Calculated properties

According to ωB97X-D3(BJ), the reactant adduct in the vapor-phase protolysis step HfF₄ + CH₃SH → Hf(CH₃S)F₃ + HF (singlet spin state) has a Hf–F separation for the bond that undergoes scission in the reaction of 1.92 angstrom, a MBO(Hf–F) for the bond broken during the reaction of 0.92, a H–S separation for the bond that undergoes scission in the reaction of 1.34 angstrom, a MBO(H–S) for the bond broken during the reaction of 0.95, a hafnium–sulfur distance for the bond that the reaction forms of 2.80 angstrom and a hafnium-sulfur bond order from Mayer analysis for the bond that the reaction forms of 0.37.